Compound	Space group	System	Theory	Remark	Result
EuSc2PtSi3	Pnma	-	PBE+U	-	maximum site-projected spin moment 6.740 μB
cobalt carbonate	R-3c	+1.5% uniaxial deformation along [0001]	PBE+U	-	maximum site-projected spin moment 2.768 μB
BiF2FeO2	C2/c	-	r²SCAN	-	maximum site-projected spin moment 4.180 μB
MnVOF5	P31	-	r²SCAN	-	maximum site-projected spin moment 4.510 μB
EuGe3Pt3Y2	Imm2	-	PBE+U	-	maximum site-projected spin moment 6.670 μB
Bi2CrIrO6	P4mm	-	PBE	-	maximum site-projected spin moment 2.221 μB
F4KNaNi	Fmm2	ε_biax = +2% in the (110) plane, all other strains zero	r²SCAN	-	maximum site-projected spin moment 1.710 μB; energy relative to the unstrained structure 3.251 meV per atom; mean in-plane stress (negative in compression) 2.322 GPa
Pb5V4SnO15	Cm	-	PBE+U	-	maximum site-projected spin moment 1.040 μB
BaMnS3	P63/mmc	-	LDA	-	maximum site-projected spin moment 2.662 μB
Ca3CrGaO6	R-3c	-	r²SCAN	-	maximum site-projected spin moment 2.870 μB
CdMnTe2	Cm	+3.6% uniaxial deformation along [010]	PBE	-	maximum site-projected spin moment 4.034 μB
HMnO2	Pmn21	-	LDA	not the ground state	maximum site-projected spin moment 3.626 μB
MgNi3O4	R-3m	(11-20) in-plane biaxial strain of -2.4%	PBEsol	-	maximum site-projected spin moment 1.232 μB; energy relative to the unstrained structure 11.58 meV per atom; mean in-plane stress (negative in compression) -8.765 GPa
Sb4FeAl7O18	P2	-	PBE+U	-	maximum site-projected spin moment 4.300 μB
As3FeZr5	P63/mcm	-	PBE	-	maximum site-projected spin moment 1.520 μB
B4EuRe4	P42/n	-	PBE+U	-	maximum site-projected spin moment 6.650 μB